* Ca2CdCuGa6 (space group C222): DFT (r2SCAN) volume 19.5 Å^3/atom
* Ni3Ba (space group R-3m), -2% uniaxial deformation along [0001]: DFT (r2SCAN) volume 18.9 Å^3/atom
* Rh2ZrSc (space group P4/mmm): MACE-MPA-0 (machine-learned potential) volume 17.4 Å^3/atom
* Pt5AlP (space group P4/mmm): DFT (PBEsol) volume 14.8 Å^3/atom